compound; symmetry; system; method; remark; result
the gas-phase dissociative electron attachment e⁻ + Al(vinyl)3 → Al(vinyl)2⁻ + C2H3; -; -; ωB97M-V//ωB97X-D3(BJ); not checked against measurements; 0 K thermochemical limit for the reaction 2.83 eV
Nb-doped 2H-MoSe2 (P63/mmc) with 3.12% of Mo sites substituted (5.0×10²⁰ cm⁻³); -; bulk layered crystal, periodic array of neutral dopants, at the undoped r2SCAN+rVV10 lattice, no spin-orbit coupling; LAK on r2SCAN+rVV10 geometries; not checked against measurements; "rigid-band EV − EF of the undoped host at the same hole density 0.244 eV; Fermi-level DOS of the undoped crystal in the rigid-band approximation (RBA) at the same hole density p 3.2e+21 per eV per cm³"
isolated Ru adatom on Co(0001) with 25% Ta in the top layer; -; -; transition-state theory on r2SCAN+rVV10 with RPBE's prefactor; "not checked against measurements; the added element's arrangement is assumed"; "k_hop per path along the easiest direction (T = 25 °C) 1100 s⁻¹; k_hop per path along the easiest direction (T = 100 °C) 82000 s⁻¹; k_hop per path along the easiest direction (T = 250 °C) 1.1e+07 s⁻¹; k_hop per path along the easiest direction (T = 400 °C) 1.6e+08 s⁻¹"
O vacancy with added N near the amorphous Al2O3/amorphous InGa3Zn2O8 interface; -; 0.7 Å into the amorphous Al2O3 from interface 1; hybrid DFT (HSE06); one site in one model; "net spin magnetic moment in charge state +2 1 μB; minimum bond length at the N atom (N–O bond), charge state +2 1.374 Å; IAO atomic charge of N for the defect in charge state +2 -0.28 e; maximum Hirshfeld spin moment on a single atom (N), charge state +2 0.62 μB"
single layer of SnS-type GeS; -; at +1% biaxial strain, in a form with no polar shift, on the polar form's lattice; DFT (LDA); not checked against measurements; energy referenced to the polar state 101.10 meV per 4-atom cell
amorphous HfO2 between TiN(001) electrodes with 5.2 more O per nm²; -; "interstitial O (2.3 Å into the electrode from the electrode's outer plane; nearest its centre are O at 0.0 Å, Ti at 2.1 Å and Ti at 2.2 Å) in a stack"; PBEsol on r2SCAN geometries; "atoms' shifts narrowly missed their lab check; one small model of the interface; the stack has a lower, rebuilt form; includes a wider rearrangement of the stack"; "mean defect-induced chemical shift of the nitrogen 1s binding energy (initial state, 3 atoms, higher-valued of 2 environments at 2.9 Å from the defect centre) 0.01 eV; initial-state N 1s BE shift due to the defect for the atom with the 3rd highest of 3 distinct values 3.0 Å from its center -0.11 eV; initial-state N 1s binding-energy shift caused by the defect (mean over 3 atoms 3.0 Å from the defect's centre, the 2nd highest in value of 3 sorts there) 0.00 eV; defect-induced initial-state N 1s binding-energy shift for one atom 3.0 Å from the defect center (highest value among 3 site types at that distance) 0.05 eV"
SiFI2 adsorbed on Si-terminated PtSi(011) (axes b < a < c); -; -; RPBE//rev-vdW-DF2; the same calculation in rev-vdW-DF2 missed its lab check; formation energy with HF(g), SiH4(g), HI(g) and H2(g) as reference species -2.85 eV
a free-standing (101) film of 5 cation layers cut from tetragonal (P42/nmc) Hf0.5Zr0.5O2; -; indexed on a 3.6 × 3.6 × 5.2 Å cell, Hf and Zr in alternate planes, with 6 H2O taken up on each face per 45 Å² cell; one-shot HSE06 on r2SCAN+rVV10 orbitals and geometries; "not checked against measurements; some molecules are loosely bound and turn easily; sensitive to the arrangement of H; the k-mesh can miss a band edge"; "electron affinity Eea of the termination with the higher vacuum energy, using the bulk conduction band edge 0.44 eV; Eea relative to the bulk conduction-band edge (face with the lower vacuum energy) 0.37 eV"
dissociation of adsorbed Ta(CH3)Cl2 into adsorbed TaCl2 and CH3 on the Si-terminated TaSi2(10-12) surface; -; -; harmonic transition-state theory on optB88-vdW//rev-vdW-DF2; the same calculation in rev-vdW-DF2 missed its lab check on barriers; log10(k_rev/s⁻¹) at 300 °C, per site at unit coverages 4.7
splitting of the silicon model compound SiH2(SiH3)-SiH3 at the Si-Si bond by HCl in water; -; 3 further explicit waters, etchant at 1 mol/L, its parts already together, direct path with no adduct; ωB97M-V/SMD//B3LYP-D4; this method missed its lab check; "electronic complexation energy (reactant complex minus separated reactants) -19.9 kJ/mol; electronic energy of the transition state relative to the separated reactants (Si-Cl forms, Si-Si breaks and H transfer) 97.7 kJ/mol; electronic energy of the post-reaction complex with respect to the separated reactants -70.4 kJ/mol"
am-InGaZnO4; -; "Zn atom (neighbours O at 1.91, 2.03, 2.03 and 2.10 Å; H at 1.78 Å; nearest metal Zn at 2.93 Å; 1.78 Å from the defect) at interstitial H (charge 0; as H on metal; nearest metals Zn at 1.8 Å, Zn at 2.7 Å, Ga at 3.0 Å, Ga at 3.3 Å and Ga at 3.3 Å)"; DFT (r2SCAN); "a learned potential made the glass; the isotropic part lacks core polarization; this form is never the stable one in HSE06"; "isotropic value of the ⁶⁷Zn hyperfine A tensor -36.1 MHz; ⁶⁷Zn HFC tensor principal value of least magnitude -15.5 MHz; intermediate-magnitude principal component of the zinc-67 hyperfine interaction -42.5 MHz; principal ⁶⁷Zn hyperfine coupling constant of largest magnitude -50.4 MHz"
amorphous Si2N2O functionalized with NH2 at 1.7/nm², OH at 3.4/nm² and NH at 3.4/nm²; -; reaction O-H* + Ge2H6 → O-GeH3* + GeH4, 1.18 nm² cell, gas at 10 Pa; transition-state theory on ωB97M-V//r2SCAN+rVV10; "r2SCAN+rVV10 missed its lab check on sticking probabilities; a lower path may exist; its edge-sharing tetrahedra may be unusually reactive; one patch of a glass that a learned potential made; the saddle may be that of another motion; the slab has a lower form; with estimated vibrations"; "lg(r_net / s⁻¹) per site, competing pathways excluded, T = 150 °C -15.5; lg(r_net / s⁻¹) per site, competing pathways excluded, T = 250 °C -12.6; lg(r_net / s⁻¹) per site, competing pathways excluded, T = 350 °C -10.6; lg(r_net / s⁻¹) per site, competing pathways excluded, T = 450 °C -9.2"
amorphous In-Ga-Zn oxide (In:Ga:Zn = 1:3:2); -; "Ga atom (bonded to 4 O; 2.22 Å from the defect) at interstitial H (charge -1; as H on metal; nearest metals Zn at 1.6 Å, Ga at 2.2 Å, Zn at 2.7 Å, Ga at 2.9 Å and In at 3.0 Å)"; HSE06 on r2SCAN geometries; "such values missed their lab check; a learned potential made the glass; usually not the lowest form at this charge"; quadrupole interaction constant C_Q of the ⁷¹Ga nucleus -15.7 MHz
Al substituting for Ti at the (011) twin boundary in C54 TiSi2; -; one solute atom per 1.13 nm², with a the shortest axis and c the longest; DFT-PBEsol; not checked against measurements; ΔE_seg for the lowest-energy segregation site, bulk TiSi2 substitutional reference (negative = attractive) -0.53 eV
TiCl4/Si0.5Ge0.5(100) adsorption system, clean p(2×2) substrate with buckled dimers; -; coverage 0.82 per nm², reacted: split into TiCl3 (on Ge and Si) and Cl (on Si), 1 Ti-Cl bond opened; r2SCAN+rVV10; "this method missed its lab check; one random arrangement of the alloy; other products may be lower"; reactive adsorption energy from the gas (negative if exothermic) -2.17 eV
reaction AlCl3* + CoCl2* → AlCl4* + CoCl* on the Al/Co-terminated CoAl(110) surface; -; -; harmonic transition-state theory on r2SCAN+rVV10//rev-vdW-DF2; "the same calculation in rev-vdW-DF2 missed its lab check on barriers; the energy of spin polarization is rev-vdW-DF2's; may be too high, as its change with spin is borrowed; only an estimate, as no saddle converged; the slab's lower magnetic state isn't used"; "log10 of the forward rate constant in site⁻¹ s⁻¹ at 200 °C and unit coverages 0.0; log10 of the forward rate constant in site⁻¹ s⁻¹ at 300 °C and unit coverages 2.1; log10 of the forward rate constant in site⁻¹ s⁻¹ at 400 °C and unit coverages 3.6"
gas-phase reaction YCp2(OMe) → YCp2 + OMe; -; -; a collision-limit estimate on ωB97M(2)//PBE0-D3(BJ); not checked against measurements; "upper-bound log10 k(p→∞) at 200 °C, with k in s⁻¹ -34.3; upper-bound log10 k(p→∞) at 300 °C, with k in s⁻¹ -25.2; upper-bound log10 k(p→∞) at 400 °C, with k in s⁻¹ -18.7"
hexagonal scandium ruthenium phosphide (Sc2Ru12P7); P-6; r2SCAN structure; r2SCAN with spin–orbit coupling + Boltzmann transport with a constant relaxation time; "the same calculation in r2SCAN missed its lab check on Hall coefficients for a constant mean free path; so anisotropic that a polycrystal's value can lie far from the mean"; "ordinary low-field Hall coefficient RH for B ∥ a at 295 K (negative for electrons) 1.25 ×10⁻¹⁰ m³/C; low-field ordinary Hall coefficient RH at 295 K for B ∥ c 5.04 ×10⁻¹⁰ m³/C; low-field ordinary Hall constant at 295 K, averaged over field directions (positive if hole-like) 2.52 ×10⁻¹⁰ m³/C"
bare Ru(0001) surface; -; p-toluidine adsorbed, 1.01 nm² cell, gas at 10 Pa; transition-state theory on optB88-vdW//r2SCAN+rVV10; not checked against measurements; log10(θ) at adsorption-desorption equilibrium for the intact molecule, 250 °C, reactions ignored 0.0
N in place of O at the 180° domain wall on (010) in polar orthorhombic (Pca21) Hf0.5Zr0.5O2; -; with the tetragonal pattern reversed and the polar layers in register, which is locally Pbca, cations ordered in planes that alternate along c, charge -1, defect at (0.25, 0.75, 0.25) of the non-polar parent's cell, 3-fold O site, one defect per 53 Å² of wall, wall moving with oxygen crossing the cation plane; PBEsol on r2SCAN+rVV10 geometries; not checked against measurements; barrier to domain-wall motion in the defect-free reference, same wall area 0.729 eV
tetragonal barium titanate; P4mm; Sb incorporated on the Ti sublattice, with the pure elements as reservoirs; r2SCAN with HSE06 band edges; "the perfect host is probably unstable at 0 K; not checked against measurements"; "defect formation energy with EF halfway between the VBM and CBM 4.89 eV; energetically most favorable charge state, Fermi level halfway between VBM and CBM 1 e"
Y/P co-doped tetragonal Hf0.5Zr0.5O2 (P42/nmc) with 9.38% Y and 9.38% P on the cation sites; -; stress-free, one quasi-random Hf13Zr13Y3P3O64 cell; DFT (r2SCAN); "not checked against measurements; the tetragonal cell is distorted, and is tetragonal only on average"; "pseudocubic short-axis length 5.094 Å; intermediate pseudo-cubic cell parameter 5.142 Å; longest pseudocubic lattice parameter 5.202 Å"
zinc blende boron phosphide; F-43m; Mg incorporated on the B sublattice, charge -1, no free-carrier scattering; PBEsol (partly with r2SCAN force constants) + T-matrix and Boltzmann transport; the same calculation in r2SCAN missed its lab check on dopants that give free carriers; "κL at 300 K with 1 × 10¹⁷ defects/cm³ 490 W/m-K; κL at 300 K with 1 × 10¹⁸ defects/cm³ 459 W/m-K; κ_lat(300 K) at a defect concentration of 1×10¹⁹ cm⁻³ 341 W/m-K; lattice thermal conductivity at 300 K for a defect concentration of 1 × 10²⁰ cm⁻³ 162 W/m-K; κph (T = 300 K, n_def = 1 × 10²¹ cm⁻³) 57.8 W/m-K"
thermal ALD cycle Ir(CH2CHCH2)(CO)3 / purge / NH3 / purge for Ir on Ir(211); -; doses: 10 Pa for 2 s then 100 Pa for 10 s, with 5 s purges; a mean-field microkinetic model on optB88-vdW//rev-vdW-DF2 (worse than guessing on published processes); "this model missed its lab check; every site acts as a step edge in the model; the precursor already loosens a ligand as it lands; the model has no sink for the precursor's carbon, so any that stays limits growth; unlimited, CVD-like growth from an endless supply of gas, with solid C favoured"; "net per-cycle Ir growth at 300 °C 96 atoms/nm²; net per-cycle Ir growth at 400 °C 280 atoms/nm²"